Calculated properties

formula, case, theory, remark, carbon 1s ionisation energy referred to the adsorbate-free surface's vacuum level after calibration against a single measured line [eV]
"SiO2(101) (α-cristobalite, single SiOH: 4.9 nm⁻²)", "C atom (in C2H6AlO; bonded to 2 H, C and Al) of the adsorbed product of the step O-AlEt2* + H2O → O-AlEt(OH)* + C2H6 (earlier: AlEt3 monomer binds at O-H and loses Et as C2H6), coverage 0.61 per nm²", r2SCAN ΔSCF on r2SCAN+rVV10 geometries, "its lab check passed, but had no case like this; the product may have lower forms", 289.06